Q: What does HSE06 give for Sr₂La₆Cu₇FeO₂₀ [Pm]?
A: The calculated band gap Eg is 1.44 eV.

Q: What does HSE06 give for Co2NiInN [P4/mmm]?
A: The calculated band gap Eg is 0.00 eV.

Q: What does HSE06 give for CuTiS₂ [R3m]?
A: The calculated band gap Eg is 0.00 eV.

Q: What does HSE06 give for RbNdMnTe₃ [Cmcm] (remark: 4f levels left out)?
A: The calculated band gap Eg is 2.08 eV.